a (001)-oriented SrRuO3/P4mm-PbTiO3/SrRuO3 heterostructure with SrO-terminated electrodes under short-circuit boundary conditions (17 cation planes thick, ending in TiO2, cubic perovskite SrRuO3 strained to fit the film, abrupt single-domain model, with Sn in place of all the outermost cations at its top interface, polarized toward the top interface) was studied in r2SCAN+rVV10 (remark: not checked against measurements; a band edge is near the Fermi level in r2SCAN+rVV10, so carriers may spill into the film), where its zero-field P⊥ of the film-center structure equals 36.9 μC cm⁻².
Within r2SCAN+rVV10, an orthorhombic (Pca2_1) Hf0.5Zr0.5O2(001) ferroelectric capacitor with Rh(110) electrodes at zero bias (ferroelectric: ordered alloy, 8 cation layers, single domain, electrodes: FCC Rh strained to the ferroelectric, interfaces: abrupt, polarization reference: cubic fluorite) (remark: not checked against measurements) is found to have an out-of-plane zero-field polarization of the structure at the film center, relative to cubic fluorite of 58.5 μC cm⁻², a D-field in the middle of the film of 58.7 μC cm⁻², an out-of-plane strain at the film centre with respect to bulk constrained to the same in-plane lattice of -0.3 % and a mean cation–anion relative polar displacement along the plane normal in the bulk of 0.29 Å.
Within r2SCAN+rVV10, a shorted capacitor of wurtzite Al0.75Y0.25N (0001) between Si-ended CoSi2(111) electrodes (8 cation planes thick, ordered alloy with zigzag chains of the rarer cation, fluorite-type CoSi2 strained to fit the film, abrupt single-domain model) (remark: not checked against measurements; an electrode reconstructed) is found to have a zero-field out-of-plane polarisation of the structure at the film centre, referenced to the layered hexagonal structure of 116.3 μC cm⁻², a D-field in the middle of the film of 117.8 μC cm⁻² and an out-of-plane strain at the film centre with respect to bulk constrained to the same in-plane lattice of 0.2 %.
a metal-ferroelectric-metal stack of (111)-oriented Pca2_1 ZrO2 and V-terminated VN(111) at zero bias (thickness: 6 cation planes, electrodes: VN (B1) strained to the film, model: abrupt single-domain, P reference: cubic fluorite) was studied in r2SCAN+rVV10 (remark: not checked against measurements; the electrode is strained by up to 6.5%; an electrode reconstructed; the film became distorted at an interface), where its out-of-plane zero-field polarization of the structure at the film center, relative to cubic fluorite equals 35.6 μC cm⁻², its D-field in the middle of the film equals 36.7 μC cm⁻² and its out-of-plane strain at the film centre with respect to bulk constrained to the same in-plane lattice equals -0.1 %.
Within r2SCAN+rVV10, a short-circuited metal-insulator-metal stack (metal: Pt(111), insulator: wurtzite Al0.67Sc0.33N(0001)) (sharp-interface monodomain model, 12 cation planes, ordered supercell with zigzag minority-cation chains, Pt (fcc, Fm-3m) strained to the film's in-plane cell) (remark: not checked against measurements) is found to have a zero-field out-of-plane polarisation of the structure at the film centre, referenced to the layered hexagonal structure of 107.5 μC cm⁻², a D-field in the middle of the film of 108.1 μC cm⁻², an out-of-plane strain at the film centre with respect to bulk constrained to the same in-plane lattice of 0.1 % and a mean cation–anion relative polar displacement along the plane normal in the bulk of 0.50 Å.
Within r2SCAN+rVV10, an orthorhombic (Pca2_1) Hf0.5Zr0.5O2(001) ferroelectric capacitor with Mo(110) electrodes at zero bias (thickness 8 cation layers, ordered alloy, bcc-Mo strained to the film's in-plane lattice, single domain, abrupt interfaces, cubic fluorite as the polarization reference, top interface enriched by 1/6 O per outermost cation, polarization pointing down) (remark: not checked against measurements) is found to have an out-of-plane zero-field polarization of the structure at the film center, relative to cubic fluorite of 56.1 μC cm⁻², a D-field in the middle of the film of 56.3 μC cm⁻², an out-of-plane strain at the film centre with respect to bulk constrained to the same in-plane lattice of -0.1 % and a mean cation–anion relative polar displacement along the plane normal in the bulk of 0.29 Å.
(111)-oriented polar orthorhombic HfO2 (space group Pca2_1) between short-circuited tungsten-terminated WN(0001) electrodes (6 cation layers thick, NiAs-type WN strained to match the film, abrupt interfaces, single domain, polarization referenced to cubic fluorite) was studied in r2SCAN+rVV10 (remark: not checked against measurements; the electrode is strained by up to 5.0%), where its out-of-plane zero-field polarization of the structure at the film center, relative to cubic fluorite equals 38.9 μC cm⁻², its D-field in the middle of the film equals 41.1 μC cm⁻² and its out-of-plane strain at the film centre with respect to bulk constrained to the same in-plane lattice equals -0.1 %.
Within r2SCAN+rVV10, a (001)-oriented LaNiO3/P4mm-BaTiO3/LaNiO3 heterostructure with NiO2-terminated electrodes under short-circuit boundary conditions (thickness 17 cation planes, terminated by BaO, LaNiO3 in the cubic perovskite structure strained to match the ferroelectric, abrupt junctions, single-domain state) (remark: not checked against measurements; a band edge is near the Fermi level in r2SCAN+rVV10, so carriers may spill into the film) is found to have a zero-field P⊥ of the film-center structure of 23.1 μC cm⁻².
a wurtzite Al0.75Sc0.25N(0001) film sandwiched between Si-terminated CoSi2(111) electrodes under short-circuit conditions (8 cation planes thick, ordered alloy with zigzag chains of the rarer cation, fluorite-type CoSi2 strained to fit the film, abrupt single-domain model) was studied in r2SCAN+rVV10 (remark: not checked against measurements; an electrode reconstructed), where its zero-field out-of-plane polarisation of the structure at the film centre, referenced to the layered hexagonal structure equals 118.5 μC cm⁻², its D-field in the middle of the film equals 119.8 μC cm⁻² and its out-of-plane strain at the film centre with respect to bulk constrained to the same in-plane lattice equals 0.2 %.
a (001)-oriented SrRuO3/P4mm-BaTiO3/SrRuO3 heterostructure with SrO-terminated electrodes under short-circuit boundary conditions (17-cation-layer film, TiO2 termination, biaxial epitaxial strain of -0.6%, SrRuO3 (cubic perovskite) strained to the film lattice, abrupt monodomain model) was studied in r2SCAN+rVV10 (remark: not checked against measurements), where its zero-field P⊥ of the film-center structure equals 25.9 μC cm⁻², its out-of-plane strain at the film centre with respect to bulk constrained to the same in-plane lattice equals -1.1 % and its mean cation–anion relative polar displacement along the plane normal in the bulk equals 0.15 Å.
Within r2SCAN+rVV10, a metal-ferroelectric-metal stack of (001)-oriented Pca2_1 HfO2 and Co-terminated CoSi2(001) at zero bias (8-cation-layer film, CaF2-type CoSi2 electrodes strained to the film's lattice, monodomain, sharp interfaces, polarization referenced to the cubic fluorite phase) (remark: not checked against measurements; the electrode is strained by up to 5.6%) is found to have an out-of-plane zero-field polarization of the structure at the film center, relative to cubic fluorite of 67.6 μC cm⁻², a D-field in the middle of the film of 70.8 μC cm⁻² and an out-of-plane strain at the film centre with respect to bulk constrained to the same in-plane lattice of -0.5 %.
a wurtzite Ga0.67Sc0.33N(0001) film sandwiched between N-terminated TaN(111) electrodes under short-circuit conditions (tFE = 8 cation layers, ordered alloy (minority-cation zigzag chains), B1-TaN strained to match the FE, single domain, abrupt electrode/FE interfaces) was studied in r2SCAN+rVV10 (remark: not checked against measurements; the electrode is strained by up to 6.5%; an electrode reconstructed), where its zero-field out-of-plane polarisation of the structure at the film centre, referenced to the layered hexagonal structure equals 114.7 μC cm⁻², its D-field in the middle of the film equals 113.7 μC cm⁻² and its out-of-plane strain at the film centre with respect to bulk constrained to the same in-plane lattice equals 0.2 %.